DFT results

| Formula | Space group | Method | Result |
|---|---|---|---|
| Sc6Pd2S | P21/c, No. 14 | r2SCAN | volume magnetization μ_0M 0.094 T; spin polarization at the Fermi level 9 % |
| BaMgAg2 | R-3m, No. 166 | r2SCAN | elastic shear modulus 15.9 GPa; Young modulus 41.3 GPa; ν 0.30; density 5.47 g/cm³; bulk modulus 33.9 GPa; universal anisotropy factor A_U 0.37 |
| LaCu2Al4Si | Pmm2, No. 25 | r2SCAN | ε″ (interband, 3 eV) 21; ε″ (interband, 5 eV) 7.0 |
| TlEu2S3 | P-3m1, No. 164 | r²SCAN+rVV10 | mean atoms-in-molecules (AIM) basin volume for Tl 30.5 Å3; mean atoms-in-molecules (AIM) basin volume for Eu 18.7 Å3; mean atoms-in-molecules (AIM) basin volume for S 30.4 Å3 |
| CeTh3Bi4 | Cmmm | r²SCAN+rVV10 | net magnetization 0.15 μB/atom |
| CaYF5 | C2/c | r2SCAN | mean net atomic charge of Ca from Bader analysis 1.73 e; mean net atomic charge of Y from Bader analysis 2.39 e; mean net atomic charge of F from Bader analysis -0.82 e |
| Mg2Ni3Zn | P63/mmc, No. 194 | r2SCAN | dip position in the reflection spectrum 440 nm; reflectance R(λ_dip) 43 % |
| Ba6AlSb2 | P-62m | r²SCAN+rVV10 | NN Ba–Sb separation 3.45 Å; NN Ba–Al separation 3.53 Å |
| HoZnIn | P63/mmc, No. 194 | r2SCAN | width of the hyperbolic region 0.00 eV; mean imaginary part of the interband dielectric function from 800 to 2500 nm 27 |
| BaRhV2O8 | P-3, No. 147 | r2SCAN | density 4.51 g/cm³ |
| Ce3ONSe2 | C2/m, No. 12 | r2SCAN | hole mass along the b-axis 19 m₀; effective hole mass along a direction tilted 20° from the normal to the b–c plane 50 m₀ |
| CrThSe3 | Pnma, No. 62 | r2SCAN | incompressibility 69 GPa |